Simulation summary

Formula & Space group & System & experiment & Method & Remark & Electron affinity [eV] \\
\hline
GeO$_{4}$Sn(0 0 1) slab & P2$_{1}$/c & t$_{film}$ = 10.2 Å & - & HSE06@PBE & - & 6.03 \\
GePt$_{2}$SiTi$_{2}$(11-20) slab & R3m & t$_{film}$ = 10.4 Å & - & r²SCAN & - & 4.12 \\
AlGa$_{2}$Li$_{3}$S$_{6}$ & C2 & two-dimensional crystal, 2 monolayers & - & LDA & - & 4.73 \\
S$_{3}$Sb$_{2}$ & C2/m & two-dimensional crystal, 1 monolayer & - & PBEsol+D3 & - & 4.71 \\
MoS$_{4}$W & - & substitutional vanadium on the molybdenum site in a sheet, doped with 25% vanadium, biaxially strained in-plane by +2% & - & HSE06 & - & 5.70 \\
Pb$_{4}$S$_{2}$SeTe(11-20) slab & R3m & t$_{film}$ = 11.0 Å & - & r²SCAN & - & 3.80 \\
Cl$_{6}$Cs$_{2}$Sn(1 1 1) slab & Fm-3m & t$_{film}$ = 11.5 Å & - & LDA & - & 4.37 \\
BN & P-6m2 & sheet, 2 layers & BN (cubic, F-43m): electron affinity -0.3 eV & PBE0@PBE & doubtful & 0.65 \\
As$_{3}$GaIn$_{2}$(1 0 0) slab & Imm2 & t$_{film}$ = 4.2 Å & - & PBE & - & 3.58 \\
BaCl$_{2}$F$_{2}$Sr(1 1 0) slab & Imma & t$_{film}$ = 6.5 Å & - & HSE06@PBE & - & 1.25 \\
rock-salt SrO & Fm-3m & (001) surface, 15.6 Å film & SrO (Fm-3m): electron affinity 1 eV & HSE06@PBE & - & 1.03 \\
Pb$_{2}$SSe(1 1 0) slab & P4/mmm & t$_{film}$ = 9.0 Å & - & TPSS & - & 3.57 \\